Simulation summary

## Pt<sub>2</sub>AgAu<sub>3</sub> (space group Cmcm, no. 63)
r2SCAN+rVV10 results
cell volume per atom: 16.4 Å^3/atom

## HfWC<sub>2</sub> (space group R-3m, no. 166)
r²SCAN results
cell volume per atom: 11.3 Å^3/atom